Computed values

GGA-PBEsol gives the band of the O-H stretch of OH bonded to two Al (the lower in wavenumber of 2 such; one mode per cell) at the reacting site before the step O-H* + SiCl4 → O-SiCl3* + HCl on hydroxylated α-Al<sub>2</sub>O<sub>3</sub>(0001) surface with 15.3 bridging OH groups per nm² (supercell cross-section 1.4 nm²) (remark: not checked against measurements; rough, from few k-points) an in-plane infrared intensity I<sub>x</sub> + I<sub>y</sub> per cell of 27 km/mol.
GGA-PBEsol gives the band of the rock of CH3 bonded to Si (mixed with the antisymmetric Si-C stretch of CH3 bonded to Si; the 2nd highest in wavenumber of 3 such; 2 modes per cell) at the reacting site after the step Ge-H* + SiMe3(NMe2) → Ge-SiMe3* + HNMe2 on H-terminated Ge(100)-(2×1) (one H per dimer atom) (supercell cross-section 1.3 nm²) (remark: not checked against measurements; the product may have lower forms; rough, from few k-points) an in-plane infrared intensity I<sub>x</sub> + I<sub>y</sub> per cell of 3.6 km/mol.
rev-vdW-DF2 predicts that the band of the symmetric Si-Cl stretch of Cl bonded to Si (mixed with the torsion of OH bonded to Si; skeletal bend at Si bonded to two Cl and two O; one mode per cell) at the reacting site after the step O-H* + O-SiCl3* → (O)2SiCl2* + HCl (earlier: SiCl4 binds at O-H and loses Cl as HCl) on amorphous SiO<sub>2</sub> with 4.1 OH/nm² (supercell cross-section 1.5 nm²) (remark: not checked against measurements; one small patch, and a learned potential made the glass; the product may have lower forms; less sure, as it couples to atoms that were held) has an integrated IR absorption intensity per cell, polarised along the surface normal of 47 km/mol.
GGA-PBEsol gives the band of the Si-H stretch of SiH3 bonded to Si (the lower in wavenumber of 2 such; one mode per cell) at the reacting site after the step Si2H6(g) → Si2H5* + H* (at the two atoms of one dimer (bare Si and bare Si)) on clean Si0.25Ge0.75(001)-2×1 (supercell cross-section 2.5 nm²) (remark: not checked against measurements; the product may have lower forms) an integrated IR absorption intensity per cell, polarised along the surface normal of 63 km/mol.
GGA-PBEsol predicts that the band of the wag of AsH2 bonded to Si (one mode per cell) at the reacting site after the step AsH3(g) → AsH2* + H* (at two bonded surface atoms (bare Si and bare Si)) on H/Si(110) (H-capped everywhere but the reacting site) (supercell cross-section 1.3 nm²) (remark: not checked against measurements; the product may have lower forms) has an integrated IR absorption intensity per cell, polarised along the surface normal of 2.6 km/mol.
r2SCAN+rVV10 predicts that the band of the torsion of NH2 bonded to Ga (the highest in wavenumber of 4 such; one mode per cell) on GaN(0001) with three NH<sub>2</sub> and one NH<sub>3</sub> per four surface Ga atoms (one adsorbate on each) (supercell cross-section 1.0 nm²) (remark: not checked against measurements; the slab has an unscreened polarization field) has an integrated IR absorption intensity per cell, polarised along the surface normal of 3.1 km/mol.
r2SCAN+rVV10 predicts that the band of the Hf-Cl stretch of Cl bonded to Hf (mixed with the skeletal bend at Hf bonded to three Cl and three O; skeletal bend at Hf bonded to Cl and six O; one mode per cell) at the reacting site before the step O-HfCl3* + H2O → O-HfCl2(OH)* + HCl (earlier: HfCl4 binds at O-H and loses Cl as HCl) on hydroxylated monoclinic HfO2(-111), with 2.3 terminal OH and 2.3 bridging OH per nm² (1.3 nm² cell) (remark: not checked against measurements; less sure, as it couples to atoms that were held) has an integrated IR absorption intensity per cell, polarised along the surface normal of 19 km/mol.
rev-vdW-DF2 gives the band of the bend of OH bonded to two Zr (the lower in wavenumber of 2 such; 2 modes per cell) at the reacting site after the step O-H* + HfCl4 → O-HfCl3* + HCl on hydroxylated m-ZrO<sub>2</sub>(-111) with 4.5 bridging OH/nm² (supercell cross-section 1.3 nm²) (remark: not checked against measurements; the product may have lower forms) an integrated IR absorption intensity per cell, polarised along the surface normal of 14 km/mol.